Computed values

Crystal & Space group & System & Method & Nearest Cl–Ir separation [Å] & Nearest Cl–Si separation [Å] & Distance from Cl to the nearest ideal Si lattice site (vacant) [Å] \\
\hline
IrSi & Pnma & Cl trapped at a vacancy of Si, Cl next to 6 Ir and 2 Si & DFT-r2SCAN & 2.42 & 2.92 & 0.17 \\